Pb2Sn2SeS3 [Cmmm]; r2SCAN+rVV10; volume 25.9 Å³ per atom
Ta3NbIr5 [Imm2]; r2SCAN meta-GGA; volume 15.8 Å³ per atom
strontium lanthanum nickel oxide (SrLaNiO4) [Cmcm]; r2SCAN meta-GGA; volume 12.9 Å³ per atom
Hf-Ni-Ga-Bi compound Hf2Ni2GaBi [I-42d]; HSE06 hybrid DFT; volume 18.1 Å³ per atom
Ti-Ni-Cu compound TiNiCu2 [P21/m]; GGA-PBEsol; volume 12.2 Å³ per atom
ErAgTe2 [P-421m]; PET-OMat-S (machine-learned potential); volume 29.3 Å³ per atom
copper tantalum oxide (CuTa2O6) [P-1]; HSE06 hybrid DFT (remark: not the ground state); volume 12.6 Å³ per atom
lanthanum iron silicide (LaFeSi3) [I4mm]; r2SCAN meta-GGA; volume 17.0 Å³ per atom